compound	space group	system	method	result
WCrB	Pnma	neutral Cr-on-W antisite, 24-atom cell, from the pure elements	PET-OMat-S (machine-learned potential)	formation energy 0.4 eV
ScOCl	Pmmn	-	rVV10	atomic volume 19 Å³ per atom